{"compound": "C13H14O7", "space_group": "C2/c, monoclinic", "method": "r²SCAN+rVV10", "electrons per atom (filled shells, C 2p)": 2.7, "band centre from the valence band top (filled shells, C 2p) [eV]": -5.00, "electrons per atom (filled shells, H 1s)": 0.5, "band centre from the valence band top (filled shells, H 1s) [eV]": -6.83, "electrons per atom (filled shells, O 2p)": 4.8, "band centre from the valence band top (filled shells, O 2p) [eV]": -4.84}
{"compound": "RbTmS2", "space_group": "R-3m", "method": "r²SCAN+rVV10", "electrons per atom (filled shells, Rb 4p)": 6.0, "band centre from the valence band top (filled shells, Rb 4p) [eV]": -10.25, "electrons per atom (filled shells, Tm 5d)": 1.8, "electrons per atom (filled shells, S 3p)": 4.9, "band centre from the valence band top (filled shells, S 3p) [eV]": -1.53}
{"compound": "ordered ScGa0.25Al0.75", "space_group": "R-3m, rhombohedral", "method": "r2SCAN", "electrons per atom (filled shells, Sc 3d)": 2.0, "band centre from the Fermi level (filled shells, Sc 3d) [eV]": -1.93, "electrons per atom (filled shells, Ga 4s)": 1.2, "band centre from the Fermi level (filled shells, Ga 4s) [eV]": -6.87, "electrons per atom (filled shells, Ga 4p)": 2.4, "band centre from the Fermi level (filled shells, Ga 4p) [eV]": -2.76}
{"compound": "ScNbNi4Al2", "space_group": "P4/mmm, tetragonal", "method": "r2SCAN", "electrons per atom (filled shells, Al 3p)": 2.6, "band centre from the Fermi level (filled shells, Al 3p) [eV]": -3.38}
{"compound": "Hf2ZrAgN", "space_group": "P4/mmm, tetragonal", "method": "r2SCAN", "electrons per atom (filled shells, N 2p)": 4.1, "band centre from the Fermi level (filled shells, N 2p) [eV]": -5.52}
{"compound": "Zr2Ni3PtSi4", "space_group": "P-4m2, tetragonal", "method": "r2SCAN", "electrons per atom (filled shells, Si 3p)": 3.0, "band centre from the Fermi level (filled shells, Si 3p) [eV]": -4.57}
{"compound": "AgCuPdF6", "space_group": "P42nm, tetragonal", "method": "r²SCAN+U", "electrons per atom (filled shells, F 2p)": 5.7, "band centre from the Fermi level (filled shells, F 2p) [eV]": -4.48}
{"compound": "MgGa2SnO6", "space_group": "R3, rhombohedral", "method": "r2SCAN", "electrons per atom (filled shells, Sn 5p)": 0.9, "band centre from the valence band top (filled shells, Sn 5p) [eV]": -3.39, "electrons per atom (filled shells, O 2p)": 5.1, "band centre from the valence band top (filled shells, O 2p) [eV]": -1.98}
{"compound": "RhIrGe2", "space_group": "Pmn21", "method": "r2SCAN", "electrons per atom (filled shells, Ge 4p)": 2.6, "band centre from the Fermi level (filled shells, Ge 4p) [eV]": -3.98}
{"compound": "CuMg14AlO16", "space_group": "Pmmm, orthorhombic", "method": "r2SCAN", "electrons per atom (filled shells, Cu 3d)": 9.9, "band centre from the valence band top (filled shells, Cu 3d) [eV]": -1.45, "electrons per atom (filled shells, Al 3p)": 0.7, "band centre from the valence band top (filled shells, Al 3p) [eV]": -7.76, "electrons per atom (filled shells, O 2p)": 5.5, "band centre from the valence band top (filled shells, O 2p) [eV]": -5.92}
{"compound": "CaPd6Bi4", "space_group": "P-6m2", "method": "r2SCAN", "electrons per atom (filled shells, Pd 4d)": 9.4, "band centre from the Fermi level (filled shells, Pd 4d) [eV]": -2.97, "electrons per atom (filled shells, Bi 6s)": 1.7, "band centre from the Fermi level (filled shells, Bi 6s) [eV]": -11.48, "electrons per atom (filled shells, Bi 6p)": 3.4, "band centre from the Fermi level (filled shells, Bi 6p) [eV]": -3.53}
{"compound": "FeBO3", "space_group": "Pnma, orthorhombic", "method": "r²SCAN+U", "electrons per atom (filled shells, Fe 3d)": 5.6, "band centre from the valence band top (filled shells, Fe 3d) [eV]": -5.88, "electrons per atom (filled shells, B 2p)": 1.0, "band centre from the valence band top (filled shells, B 2p) [eV]": -5.03, "electrons per atom (filled shells, O 2p)": 5.0, "band centre from the valence band top (filled shells, O 2p) [eV]": -3.27}
{"compound": "La4RhPt", "space_group": "P21/m, monoclinic", "method": "r2SCAN", "electrons per atom (filled shells, La 5d)": 2.2, "band centre from the Fermi level (filled shells, La 5d) [eV]": -1.74, "electrons per atom (filled shells, La 4f)": 0.2, "band centre from the Fermi level (filled shells, La 4f) [eV]": -1.91, "electrons per atom (filled shells, Rh 4d)": 8.3, "band centre from the Fermi level (filled shells, Rh 4d) [eV]": -2.60}
{"compound": "K4SrNp3O12", "space_group": "Im-3m, cubic", "method": "r²SCAN+U", "electrons per atom (filled shells, O 2p)": 4.7, "band centre from the valence band top (filled shells, O 2p) [eV]": -1.96}
{"compound": "Sc6Rh5Cu", "space_group": "Immm, orthorhombic", "method": "r2SCAN", "electrons per atom (filled shells, Sc 3d)": 1.8, "band centre from the Fermi level (filled shells, Sc 3d) [eV]": -2.55, "electrons per atom (filled shells, Rh 4d)": 8.4, "band centre from the Fermi level (filled shells, Rh 4d) [eV]": -2.89, "electrons per atom (filled shells, Cu 3d)": 9.7, "band centre from the Fermi level (filled shells, Cu 3d) [eV]": -3.43}
{"compound": "K3Ru2O6", "space_group": "R3, rhombohedral", "method": "r2SCAN", "electrons per atom (filled shells, K 3p)": 5.9, "band centre from the valence band top (filled shells, K 3p) [eV]": -13.29, "electrons per atom (filled shells, Ru 4d)": 5.8, "band centre from the valence band top (filled shells, Ru 4d) [eV]": -4.01, "electrons per atom (filled shells, O 2p)": 4.9, "band centre from the valence band top (filled shells, O 2p) [eV]": -3.60}